DFT results

compound & symmetry & system & functional & ΔE$_{sub}$ [eV] \\
\hline
Sr$_2$Pt$_3$AuGa$_4$ & C222, no. 21 & Al$_\text{Ga}$ defect (site 1 of 3), 1 in 12 & BEEF-vdW & -0.23 \\